- TaCoCuAl (P4mm), (110) surface, 8.0 Å film: HSE06 (remark: doubtful: it includes the strain energy of another functional's geometry) surface energy 2.03 J/m2
- FeTiP (P-62m), (10-10) facet, d_slab = 15.3 Å: PBEsol magnetic moment 0.15 μB/atom